rock-salt yttrium nitride, (110) face, d_slab = 10.4 Å by vdW-DF-C09 (remark: doubtful: it includes the strain energy of another functional's geometry) => surface energy 2.58 J/m^2
GST (Ge2Sb2Te5) in No. 2, (100) face, d_slab = 10.2 Å by GGA-PBEsol => surface energy 0.25 J/m^2
MnCoAs in No. 25, (100) face, d_slab = 12.4 Å by GGA-PBEsol => surface energy 1.59 J/m^2
PdNiGeSi in No. 11, (010) face, d_slab = 3.4 Å by PET-OMat-S (machine-learned potential) => surface energy 1.17 J/m^2
ordered Ge0.5Si0.5O2 in No. 20, (110) face, d_slab = 15.2 Å by GGA-PBE => surface energy 0.90 J/m^2
palladium (Pd), (111) face, d_slab = 8.9 Å by revPBE (remark: doubtful: it includes the strain energy of another functional's geometry) => surface energy 1.23 J/m^2 [expt.: Pd (fcc, Fm-3m): mean surface energy 2.1 J/m²]
Ga3AsSb2 in No. 156, (11-20) face, d_slab = 8.5 Å by GGA-PBEsol => surface energy 0.55 J/m^2
omega-phase titanium, (10-10) face, d_slab = 9.0 Å by EAM (force field) => surface energy 1.27 J/m^2 [expt.: Ti (phase not stated): mean surface energy 1.7 J/m² (high temperature, printed temperature unit doubtful)]
MnCo2 in No. 164, (0001) face, d_slab = 17.6 Å by PET-OMat-S (machine-learned potential) => surface energy 2.16 J/m^2
Sc2InN3 in C2/m, (100) surface, 14.4 Å film by GGA-PBEsol => surface energy 2.23 J/m^2
lanthanum lutetium oxide (LaLuO3) in No. 11, (010) face, d_slab = 5.6 Å by GGA-PBE => surface energy 1.13 J/m^2
CaAl2Si2 in P-3m1, (11-20) surface, 6.2 Å film by DFT-LDA (remark: doubtful: it includes the strain energy of another functional's geometry) => surface energy 1.19 J/m^2
ordered Mg0.5Hg0.5Se0.5Te0.5 in No. 160, (11-20) face, d_slab = 8.9 Å by r²SCAN (remark: doubtful: it includes the strain energy of another functional's geometry) => surface energy 0.26 J/m^2
WMo5 in P2/m, (100) surface, 10.9 Å film by GGA-PBE (remark: doubtful: it includes the strain energy of another functional's geometry) => surface energy 3.04 J/m^2
rhombohedral Bi in R-3m, (10-11) surface, 7.6 Å film by GGA-PBE => surface energy 0.24 J/m^2 [expt.: Bi (phase not stated): mean surface energy 0.501 J/m² (509 to 518 K)]
L12 Fe3Ge, (111) face, d_slab = 4.1 Å by GGA-PBEsol => surface energy 1.88 J/m^2
zinc-blende GaAs in F-43m, (110) surface, 6.0 Å film by GGA-PBEsol => surface energy 0.73 J/m^2 [expt.: surface energy 0.86 J/m² (zinc-blende, (110) face)]
PdTeSe in No. 156, (11-20) face, d_slab = 9.8 Å by GGA-PBEsol => surface energy 0.76 J/m^2
In4GaAs2Sb3 in Cm, (010) surface, 6.7 Å film by SevenNet-0+D3(BJ) (machine-learned potential) => surface energy 0.54 J/m^2
ordered Sc0.5Al0.5N in No. 156, (11-20) face, d_slab = 6.7 Å by GGA-PBE => surface energy 1.41 J/m^2
AgCu in P3m1, (11-20) surface, 4.1 Å film by EAM (force field) => surface energy 1.17 J/m^2
Y2C electride in R-3m, (11-20) surface, 7.1 Å film by SevenNet-l3i5 (machine-learned potential) => surface energy 1.00 J/m^2
δ′-dititanium nitride, (001) face, d_slab = 6.6 Å by GGA-PBEsol => surface energy 2.13 J/m^2
iron(III) niobate (FeNbO4) in No. 65, (100) face, d_slab = 13.0 Å by MACE-MPA-0 (machine-learned potential) (remark: not the ground state) => surface energy 1.14 J/m^2